Calculated properties

*C2H4 → *CH2CH + *H on CH*-precovered Ir(111), 7.8 CH* nm⁻², slab cell with a surface area of 1.03 nm² by r2SCAN+rVV10//rev-vdW-DF2 (remark: not checked against measurements) → energy change of the surface reaction, each species adsorbed on its own -0.04 eV